Simulation summary

[r2SCAN molecular dynamics] m-HfO₂(-111) fluorinated to 18.3 F atoms/nm², one impact of a neutral 5 eV O atom, normal-incidence trajectory, lateral offset 1.14 Å from F (1.0 Å above top) and 1.30 Å from Hf (0.5 Å below top), T = 0 K, evaluated when the force on the projectile is greatest (remark: the total energy wasn't well conserved; one trajectory, not a mean): instantaneous projectile kinetic energy = 0.07 eV
[LAK on r2SCAN geometries] amorphous Ga-Zn oxide (Ga:Zn = 1:5), Zn atom (bonded to 4 O; 3.96 Å from the defect) at interstitial H (charge -1; as H on metal; nearest metals Zn at 1.7 Å, Zn at 1.7 Å, Zn at 2.2 Å, Zn at 2.8 Å and Zn at 3.4 Å) (remark: such values missed their lab check; a learned potential made the glass; usually not the lowest form at this charge): ⁶⁷Zn quadrupole coupling constant (C_Q) = -18.1 MHz
[r2SCAN+rVV10] wurtzite Zn₀.₆₇Mg₀.₃₃O(0001) sandwiched between short-circuited N-terminated WN(0001) electrodes, N = 8 cation planes, zigzag-chain ordering of the minority cation, WN (NiAs type) strained to the film, sharp interfaces, monodomain, planes counted along P (remark: not checked against measurements; an electrode reconstructed): plane-resolved DOS at E = E_F in cation plane no. 1 = 0.26 per eV per cation, plane-resolved DOS at E = E_F in cation plane no. 2 = 0.35 per eV per cation, plane-resolved DOS at E = E_F in cation plane no. 3 = 0.093 per eV per cation, plane-resolved DOS at E = E_F in cation plane no. 4 = 0.028 per eV per cation, plane-resolved DOS at E = E_F in cation plane no. 5 = 0.0097 per eV per cation, plane-resolved DOS at E = E_F in cation plane no. 6 = 0.0060 per eV per cation
[r2SCAN+rVV10] a 3-atom Co cluster on α-cristobalite SiO2(101) with 2.4 OSiMe3 and 2.4 OH per nm², unreacted with the surface (remark: this method missed its lab check; may include a change of the surface itself; an atom lies within the surface; rests on an intact structure that is metastable against reacting with the surface; the flat form isn't level): heaped or upright form energy, taken relative to the flat-lying form = 0.01 eV
[HSE06] V_N with Cl added near the fully strained Al₀.₂₅Ga₀.₇₅N/GaN(0001) interface, d = 1.6 Å into GaN, interface 1: Ga-polar GaN(0001)/Al₀.₂₅Ga₀.₇₅N (remark: one site in one model): net magnetic moment (spin only) in charge state +2 = 0.00 μ_B, d(Cl–Ga), shortest bond of the Cl atom, q = +2 = 2.365 angstrom, IAO atomic charge of Cl for the defect in charge state +2 = 0.05 e
[LAK on r2SCAN geometries] amorphous In-Ga-Zn-O (In:Ga:Zn = 2:1:3), O atom (bonded to 1 In and 2 Zn; 3.48 Å from the defect) at an O vacancy holding one H (charge +1; as H on metal; the missing O was bonded to 3 In; nearest metals In at 2.1 Å, In at 2.2 Å, In at 2.6 Å, Ga at 2.7 Å and Ga at 3.2 Å) (remark: such values missed their lab check; a learned potential made the glass): nuclear quadrupole coupling constant C_Q of ¹⁷O = 3.55 MHz
[r2SCAN+rVV10] clean GaN(10-10) surface, surface Ga atom (bonded to 3 N, and to C of the adsorbate; 0.1 Å above the adsorbate-free surface's top heavy atom) beside reacted AlMe2(OiPr) (split into C4H10AlO (on Ga and N) and CH3 (on Ga)), coverage 1.01 × 10¹⁴ cm⁻² (remark: other products may be lower): distance from Ga to its nearest bonded N neighbour = 1.97 angstrom, longest Ga–N bond = 1.99 angstrom, Ga–C(ads) bond length = 1.97 angstrom
[r2SCAN+rVV10] bare m-ZrO₂(-111) surface, surface O atom (bonded to 2 Zr, and to Si of the adsorbate; 0.1 Å above the adsorbate-free surface's top heavy atom) beside intact adsorbed SiF4, coverage 0.75 × 10¹⁴ cm⁻² (remark: at best metastable, as a reacted form is lower): distance from O to its nearest bonded Zr neighbour = 2.12 angstrom, longest O–Zr bond = 2.26 angstrom, O–Si(ads) bond length = 1.64 angstrom
[PBEsol ΔSCF on r2SCAN geometries] 4H-silicon carbide, pair made of an oxygen atom occupying a carbon lattice site and a titanium atom occupying a silicon lattice site, 4H polytype, charge 0, on the C site with 4 Si at 1.88 to 1.90 Å and the Si site with 4 C at 1.88 to 1.89 Å, atom: O with 2 Si at 1.69 Å and 1 Ti at 2.10 Å, part of the defect (remark: such values missed their lab check; the ground state's spin is unsure): O 1s core-level shift with respect to O_C in the +2 charge state = -2.08 eV
[rev-vdW-DF2] CH₃OH* → CH₃O* + H* on EtCp-precovered Ir(211) (1.6 EtCp/nm²), simulation cell of 1.82 nm² in the surface plane (remark: this method missed its lab check on clean surfaces' barriers; any barrier to entering the layer is left out): TS energy vs. gas-phase reactant = -0.38 eV
[rev-vdW-DF2] single Bi adatom on Si(111) passivated by one CH₃ per top-layer Si atom, before reaction with the surface (remark: the same calculation in r2SCAN+rVV10 missed its lab check): adatom adsorption energy vs. free atom, sign chosen so that positive means bound = 0.16 eV
[r2SCAN on r2SCAN+rVV10 geometries] clean β-Si₃N₄(0001) surface, Sn atom (bonded to 4 N, and to N of the surface) of intact adsorbed Sn(NMe2)4, coverage 0.67 × 10¹⁴ cm⁻² (remark: the surface is metastable, as it has a lower form; less sure, as electrons probably drifted into a level that the hole pulls down): net Bader charge of the core-ionized tin atom, core-hole charge included = 2.28 e, core-hole-induced increase in the adsorbate's Bader electron count (overestimates CT) = 0.37
[ωB97M-V//ωB97X-D3(BJ)] B(CH₃)₃ + N₂H₄ → B(CH₃)₂(NHNH₂) + CH₄ (gas-phase protonolysis): ΔH_r(T = 298 K) = -137.0 kJ/mol, reaction Gibbs energy Δ_rG at 100 °C and 1 bar = -128.8 kJ/mol, reaction Gibbs energy Δ_rG at 200 °C and 1 bar = -127.1 kJ/mol, reaction Gibbs energy Δ_rG at 300 °C and 1 bar = -125.4 kJ/mol, reaction Gibbs energy Δ_rG at 400 °C and 1 bar = -123.7 kJ/mol
[r2SCAN with a full core hole] amorphous indium-gallium oxide (1:2 In:Ga), O atom (of a hydroxyl; neighbours Ga at 1.85 Å (which has 4 O), In at 2.20 Å (6 O); H at 1.003 Å; 1.0 Å from the defect) at interstitial H (charge +1; as a hydroxyl; nearest metals Ga at 2.4 Å, Ga at 2.5 Å, In at 2.6 Å, Ga at 2.9 Å and In at 3.3 Å), broadening of 1 eV, energy axis shifted so the ZnO peak matches experiment (remark: such values missed their lab check; a learned potential made the glass; includes a lasting rearrangement of the glass): O K-edge absorption threshold (taken at a cross-section of 0.25 Mb) = 533.31 eV, center of mass of the O K-edge XAS spectrum between 528 and 548 eV = 539.59 eV, position of the 1st of 3 absorption peaks at the O K edge = 534.8 eV, O K-edge absorption peak energy (2nd of 3 peaks) = 538.9 eV, E_peak (O K-edge absorption, peak 3 of 3) = 543.0 eV
[r2SCAN+rVV10] lone vanadium atom on a free-standing one-layer 1H-MoSe₂ membrane with a small pore of two neighbouring missing Se columns, at the site where it adsorbs: q_Bader(V) = 0.91 e, Hirshfeld-partitioned spin magnetization on V = 1.09 μ_B, total magnetic moment = 1 μ_B, shortest V-Mo distance = 2.43 angstrom, shortest V-Se distance = 2.45 angstrom
[r2SCAN on HSE06 geometries] α-alumina (R-3c, rhombohedral), pair made of a gallium atom occupying an aluminum lattice site and an aluminum monovacancy, charge 0, spin 3/2, about C1 symmetry, nucleus: O with 4 Al at 1.86 to 2.07 Å, 4.82 Å from the atom with the most spin (remark: a state with opposed spins is lower; the ground state is unsure; in a test radical the isotropic part was over 25% off the all-electron value): isotropic ¹⁷O hyperfine constant A_iso = -12.6 MHz, ¹⁷O dipolar hyperfine coupling T (A∥ = a_iso + 2T) = -8.37 MHz
[ωB97M-V/SMD//B3LYP-D4] Si-N bond scission by aqueous H₃PO₄ in Si(OH)₃-NHSi(OH)₃ (a model cluster for Si3N4), 3 additional explicit water molecules, 1 M etchant, associative pathway, not the lowest path found (remark: this method missed its lab check; ωB97M-V's Si-N barriers are far below those from measured etch rates): effective activation Gibbs energy at 25 °C (maximum rise above the lowest preceding minimum, reactants included) = 34.2 kJ/mol
[rev-vdW-DF2] HfCp2Me2 adsorbed on bare Ru(0001), coverage 0.99 × 10¹⁴ cm⁻², molecular state (remark: the same calculation in r2SCAN+rVV10 missed its lab check; partly dissociated, with a bond stretched by over 18%): adsorption energy, negative when adsorption is favourable = -2.59 eV
[r2SCAN+rVV10//rev-vdW-DF2] SiHI₂/Si-covered δ-Ni₂Si(100) (b < a < c, Ni-terminated, 13.4 Si/nm²), simulation cell of 1.05 nm² in the surface plane (remark: the same calculation in rev-vdW-DF2 missed its lab check on clean surfaces; the surface itself rearranges; an adsorbed state may be short-lived): E_ads − E_ads(clean surface), positive if weaker = 1.36 eV
[r2SCAN+rVV10] bilayer of one GaSe-type InS layer on one polar α-In₂Se₃-type Ga₂Se₃ layer, 1×1 InS cells on 1×1 polar-layer cells, polar layer strained, dipole toward the GaSe-type overlayer on its fourfold side (remark: not checked against measurements): conduction band offset (GaSe-type InS's edge minus the polar layer's) = -0.612 eV, conduction band edge of GaSe-type InS relative to the vacuum below the polar layer = -5.613 eV
[LAK on r2SCAN geometries] amorphous Ga-Zn oxide (Ga:Zn = 2:1), Ga atom (bonded to 4 O; 3.57 Å from the defect) at an O vacancy holding two H (charge +2; as one H on metal and a hydroxyl; the missing O was bonded to 2 Ga and 2 Zn; nearest metals Ga at 1.7 Å, Ga at 2.3 Å, Zn at 2.4 Å, Zn at 2.5 Å and Ga at 3.5 Å) (remark: such values missed their lab check; a learned potential made the glass): ⁷¹Ga NMR quadrupolar coupling parameter C_Q = -19.5 MHz
[PBE0-D3(BJ)//ωB97X-D3(BJ)] the gas-phase dissociative ionization e⁻ + Pt(MeCp)HMe2 → PtHMe2⁺ + MeCp + 2 e⁻ (remark: not checked against measurements): thermodynamic threshold (T = 0 K) = 10.16 eV
[HSE06 on r2SCAN geometries] amorphous In-Ga-Zn-O (In:Ga:Zn = 2:1:1), O atom (neighbours Ga at 1.89 Å (which has 3 O), In at 2.12 Å (5 O), In at 2.24 Å (6 O), In at 2.61 Å (6 O); 3.39 Å from the defect) at an O vacancy with one H 2.0 Å away (charge 0; as H on metal; the missing O was bonded to 1 In, 1 Ga and 1 Zn; the metals nearest to the vacant site are Ga at 1.7 Å, In at 2.3 Å, Zn at 2.6 Å, Zn at 2.9 Å and Ga at 3.4 Å) (remark: not checked against measurements; a learned potential made the glass; this form is never the stable one in HSE06): ¹⁷O Fermi contact term = -21.3 MHz, ¹⁷O hyperfine principal value (smallest in magnitude) = -11.8 MHz, intermediate-magnitude principal value of the ¹⁷O hyperfine tensor = -12.3 MHz, principal value of A(¹⁷O) with the largest magnitude = -39.8 MHz
[PBEsol on r2SCAN geometries] Re-for-Ta substitution in amorphous Ni₅₀Ta₅₀, unweighted average over sites (remark: not checked against measurements; a learned potential made the glass; only 2 sites gave a value; sites were chosen for an easy hop of the host's atom): vacancy binding energy, E_b, with a neighbouring Ta vacancy (positive if attractive) = -0.57 eV, barrier to jump into a neighbouring Ta vacancy = 0.74 eV